First-principles data

## CsCdAsO$_{4}$ [Cc]
DFT-r2SCAN results
net magnetic moment μ: 0.0 Bohr magnetons per atom

## Zr2Ag2Al [I4/mmm]
r2SCAN, from the optical spectrum results
intraband plasma frequency: 4.43 eV

## cubic antiperovskite Sr$_{3}$BiN, element: Sr
r2SCAN, harmonic results
lowest zone-center optical phonon frequency (r2SCAN, negative if imaginary): 72 cm^-1
largest vibrational wavenumber at the Brillouin-zone centre (r2SCAN, LO shift omitted): 236 cm^-1
ω$_{min}$ at cell-doubling q-points (r2SCAN, negative if imaginary): 37 cm^-1
most negative vibrational frequency with the r2SCAN meta-GGA (0 if all frequencies are real): 0 cm^-1
highest lattice vibrational frequency from the r2SCAN meta-GGA: 407 cm^-1
r²SCAN mean phonon frequency: 142 cm^-1

## TiSiO4 [Cmmm]
DFT-r2SCAN results
mass density: 4.26 g/cm3
formation energy ΔE$_{cp}$ relative to the most competing phases: 142 meV atom⁻¹
cohesive energy: 6.48 eV per atom